First-principles data

formula & space group & case & functional & remark & result \\
\hline
Sc4Sb3Se & Cmmm & Nb substituting for Sb (site 1 of 2), 1 in 12 & SG4 & - & electronic DOS in a window of about ±0.4 eV centered on the Fermi energy 0.435 states/eV per atom \\
TiTe & No. 129 & neutral Ti antisite on the Te site, 32-atom cell & rVV10 & - & electronic DOS in a window of about ±0.4 eV centered on the Fermi energy 0.830 states/eV per atom \\
ZrTi$_2$Fe$_3$ & No. 123 & - & BEEF-vdW & - & electronic DOS in a window of about ±0.4 eV centered on the Fermi energy 0.594 states/eV per atom \\
PtCu5 & Cm & neutral Cu vacancy (site 3 of 5), 36-atom cell & r2SCAN & - & electronic DOS in a window of about ±0.4 eV centered on the Fermi energy 0.369 states/eV per atom \\
ZrAg5 & C2/m & - & r2SCAN & - & electronic DOS in a window of about ±0.4 eV centered on the Fermi energy 0.428 states/eV per atom \\
LiSr2RuO6 & Fm-3m & neutral Ru-on-Li antisite, 40-atom cell & optB88-vdW & - & electronic DOS in a window of about ±0.4 eV centered on the Fermi energy 0.586 states/eV per atom \\
Sc$_2$ZrAlC & No. 123 & - & HSE03 & - & electronic DOS in a window of about ±0.4 eV centered on the Fermi energy 0.343 states/eV per atom \\
MgScRhZn & No. 216 & Pd-on-Rh substitution, 1 in 8 & HSE06 & - & electronic DOS in a window of about ±0.4 eV centered on the Fermi energy 0.476 states/eV per atom \\
T′-La$_2$CuO$_4$ & No. 139 & Li-on-Cu substitution, 1 in 5 & r2SCAN & doubtful: the average over energy may be far from the value at the Fermi level itself, and can even change the other way & electronic DOS in a window of about ±0.4 eV centered on the Fermi energy 0.223 states/eV per atom \\
TaVFe$_2$P$_2$ & No. 31 & - & rSCAN & - & electronic DOS in a window of about ±0.4 eV centered on the Fermi energy 0.531 states/eV per atom \\
Y$_3$Si & No. 62 & neutral vacant Y site (3-fold site), 32-atom cell & SOGGA11 & - & electronic DOS in a window of about ±0.4 eV centered on the Fermi energy 1.193 states/eV per atom \\
Ca$_2$AgIn$_5$ & No. 139 & neutral H interstitial defect, 32-atom cell & r²SCAN+D3(BJ)-ATM & - & electronic DOS in a window of about ±0.4 eV centered on the Fermi energy 0.403 states/eV per atom \\
Ta$_4$NbW$_5$ & No. 123 & Sn-on-Nb substitution, 1 in 4 & r²SCAN+SOC & - & electronic DOS in a window of about ±0.4 eV centered on the Fermi energy 0.724 states/eV per atom \\
Co2CuSi2 & P4/mbm & - & HSE06 & - & electronic DOS in a window of about ±0.4 eV centered on the Fermi energy 0.209 states/eV per atom \\
Hf$_8$Al$_2$C$_3$N$_3$ & No. 164 & neutral vacant Hf site (next to 3 C), 48-atom cell & r²SCAN+D3(BJ)-ATM & - & electronic DOS in a window of about ±0.4 eV centered on the Fermi energy 0.277 states/eV per atom \\
Ag9Cu3Sn4 & Pm & - & r2SCAN & doubtful: the k-mesh, or the interpolation on it, may be too coarse & electronic DOS in a window of about ±0.4 eV centered on the Fermi energy 0.277 states/eV per atom \\
Hf$_6$FeSe$_2$ & No. 157 & - & vdW-DF2 & - & electronic DOS in a window of about ±0.4 eV centered on the Fermi energy 0.701 states/eV per atom \\
Ti$_5$Co & No. 194 & - & MS0 & - & electronic DOS in a window of about ±0.4 eV centered on the Fermi energy 1.161 states/eV per atom \\
WPdNi$_4$ & No. 216 & - & HSE12 & - & electronic DOS in a window of about ±0.4 eV centered on the Fermi energy 0.474 states/eV per atom \\
MoCoP & No. 62 & neutral vacant P site, 24-atom cell & PBEsol & - & electronic DOS in a window of about ±0.4 eV centered on the Fermi energy 0.720 states/eV per atom \\
Nb5Ru6Pt & C2/m & Ta substituting for Nb (site 3 of 3), 1 in 10 & HSE06 & doubtful: the cells may differ in a second way, such as a distortion that only some of them made, so their differences needn't come from the stated change & electronic DOS in a window of about ±0.4 eV centered on the Fermi energy 0.401 states/eV per atom \\
MgV$_2$O$_4$ & No. 160 & Au-on-Mg substitution (4-fold site), 1 in 4 & PBEsol & - & electronic DOS in a window of about ±0.4 eV centered on the Fermi energy 0.592 states/eV per atom; near-E$_F$ spin polarization 71.00 %; total magnetic moment per cell 14.99 μ_B; largest local spin magnetic moment μ$_{spin}$ 1.637 μ_B \\
Ca$_2$Ir$_2$InSn$_3$ & No. 8 & neutral vacant Ca site (next to 3 In, 3 Ir and 7 Sn), 32-atom cell & r2SCAN & - & electronic DOS in a window of about ±0.4 eV centered on the Fermi energy 0.414 states/eV per atom \\
Pd3Bi2S2 & I213 & W substituting for Bi, 1 in 8 & HSE06 & - & electronic DOS in a window of about ±0.4 eV centered on the Fermi energy 0.357 states/eV per atom \\
Zr$_2$Ti$_2$CrN$_5$ & No. 139 & neutral vacant Zr site, 50-atom cell & r2SCAN & - & electronic DOS in a window of about ±0.4 eV centered on the Fermi energy 0.319 states/eV per atom; near-E$_F$ spin polarization 5.45 %; total magnetic moment per cell 14.78 μ_B; largest local spin magnetic moment μ$_{spin}$ 2.711 μ_B \\
YMnAlS$_4$ & No. 74 & neutral vacant Y site, 28-atom cell & LDA & not the ground state & electronic DOS in a window of about ±0.4 eV centered on the Fermi energy 0.300 states/eV per atom; near-E$_F$ spin polarization 56.30 %; total magnetic moment per cell 16.52 μ_B; largest local spin magnetic moment μ$_{spin}$ 3.851 μ_B \\
HfTi$_2$AlN & No. 63 & neutral B interstitial defect, 30-atom cell & PBEsol & - & electronic DOS in a window of about ±0.4 eV centered on the Fermi energy 0.544 states/eV per atom \\
Ti$_2$MnSe$_6$ & No. 12 & vanadium-on-Ti substitution, 1 in 6 & LDA & - & electronic DOS in a window of about ±0.4 eV centered on the Fermi energy 0.444 states/eV per atom; near-E$_F$ spin polarization 22.28 %; total magnetic moment per cell 10.15 μ_B; largest local spin magnetic moment μ$_{spin}$ 3.285 μ_B \\
Ti$_3$AgS$_6$ & No. 163 & Se-on-S substitution, 1 in 24 & r2SCAN & - & electronic DOS in a window of about ±0.4 eV centered on the Fermi energy 0.461 states/eV per atom \\
MgCoZn$_{11}$ & No. 2 & neutral vacant Zn site (next to 1 Co, 1 Mg and 12 Zn), 26-atom cell & r2SCAN & doubtful: a label or description may not fit the structure that was computed & electronic DOS in a window of about ±0.4 eV centered on the Fermi energy 0.314 states/eV per atom \\
FePd6Al & P4/mmm & neutral Al-on-Fe antisite, 32-atom cell & r2SCAN & - & electronic DOS in a window of about ±0.4 eV centered on the Fermi energy 0.684 states/eV per atom; near-E$_F$ spin polarization -13.16 %; total magnetic moment per cell 14.19 μ_B; largest local spin magnetic moment μ$_{spin}$ 3.597 μ_B \\
WCr & No. 221 & vanadium-on-W substitution, 25% V & r2SCAN & - & electronic DOS in a window of about ±0.4 eV centered on the Fermi energy 0.533 states/eV per atom \\